Computed values

WC predicts that copper thiogallate [Amm2, #38] has a calculated energy gap of 0.00 eV. Experiment gives CuGaS2 (I-42d) a band gap of 2.4 eV. GW (G0W0@PBE) gives 2H-stannic sulfide [P-3m1, #164] (under biaxial strain of -1.6% in the (0001) plane) a calculated energy gap of 2.19 eV. Experimentally, SnS2 (P-3m1) has a band gap of 2.2 eV (n-type). LDA gives Hf2ZrTi2N5 [I4/mmm] (+1.5% biaxial strain in the (001) plane, other dimensions held) a calculated energy gap of 0.00 eV. HSE gives Ge2STe [Pm] (remark: doubtful: the step to a band edge, which was taken from another method's bands, may not hold here) a calculated energy gap of 0.33 eV. GW (G0W0@PBE) gives MoSeTe [P-6m2, #187] (under uniaxial strain of +2.25% in the [1-100] direction) a calculated energy gap of 0.83 eV. HSEsol predicts that K3Cl2I [P-6m2, #187] (6 GPa) has a calculated energy gap of 4.47 eV. WC gives ordered GaP0.4As0.4Sb0.2 [Imm2, #44] (lattice parameters set to Al5P2As2Sb values) a calculated energy gap of 0.38 eV. WC gives cubic BaTiO3 [Pm-3m] a calculated energy gap of 1.81 eV. In experiments on it, the band gap is 3.41 eV (thermal gap from high-temperature equilibrium conductivity (above 600 C), conductivity minimum vs PO2). GGA-PBE predicts that PtSi2C2Sn [Imm2, #44] (under uniaxial strain of +1% in the [100] direction) has a calculated energy gap of 0.00 eV. GLLB-SC gives Cd4Zn2Se3Te3 [Cm] (-3.6% uniaxial strain along [010]) a calculated energy gap of 0.86 eV. PBE0@PBE predicts that beryllium telluride [F-43m, #216] has a calculated energy gap of 3.34 eV. As measured, BeTe (F-43m) has a band gap of 2.8 eV. LDA predicts that Ti3CN2 [Cmcm] has a calculated energy gap of 0.00 eV.